compound; symmetry; method; result
cubic Dy4RhIn; #216; r²SCAN; "nearest neighbours (Dy–Rh) 2.80 Å; nearest neighbours (In–In) 3.18 Å; nearest neighbours (Dy–In) 3.23 Å"
trigonal Cu2Nb3S6; #156; r²SCAN+rVV10; "nearest neighbours (Cu–S) 2.18 Å; nearest neighbours (Nb–S) 2.46 Å"
MgZn2TeO6; C2/c; r²SCAN; "nearest neighbours (Te–O) 1.90 Å; nearest neighbours (Zn–O) 1.92 Å; nearest neighbours (Mg–O) 1.99 Å"
orthorhombic Zr3NiAs2; #62; r²SCAN; "nearest neighbours (Ni–As) 2.32 Å; nearest neighbours (Zr–Ni) 2.70 Å; nearest neighbours (Zr–As) 2.75 Å"